When AcB3O6 [Ibam] is calculated with r²SCAN, the mh* (∥ c) is 1.0 mₑ, the m*h,b is 4.0 mₑ and the a-axis hole mass mh,a is 27 mₑ. When F6KRb2Tl3 [C2/m] is calculated with r²SCAN, the m*h,b is 3.2 mₑ, the effective mass of holes at an angle of 29° to [101] is 4.2 mₑ and the effective mass of holes at an angle of 13° to [10−1] is 20 mₑ. When CsTl2ClF2 [P21/m] is calculated with r²SCAN+rVV10, the a-axis hole mass mh,a is 1.4 mₑ and the m*h,b is 1.5 mₑ. When C15H14O2S [P-1] is calculated with r²SCAN+rVV10, the valence-band hole effective mass at an angle of 4° to a is 3.1 mₑ, the effective hole mass at 4 degrees from the direction perpendicular to the a–c plane is 22 mₑ and the mh* (3° from c) is 41 mₑ.